Calculated properties

In<sub>2</sub>Ga<sub>3</sub>Al<sub>3</sub>P<sub>8</sub> [Pm], point defect Cd<sub>In</sub> (site 1 of 2), 1 out of 4 by vdW-DF-cx → calculated widest gap in the density of states around E<sub>F</sub> 1.200 eV, calculated gap between the highest occupied and lowest unoccupied levels 0.000 eV
LiMgH<sub>3</sub> [R-3], point defect Co<sub>Li</sub>, 1 out of 8 by HSE06 (remark: doubtful: it includes the strain energy of another functional's geometry) → substitution energy E<sub>sub</sub> 0.67 eV